DFT results

compound	symmetry	functional	remark	maximum zone-center phonon frequency (no LO-TO splitting) [cm-1]
W₂Ir₃Ru₃	No. 164	HSE06 hybrid DFT	without LO-TO splitting	291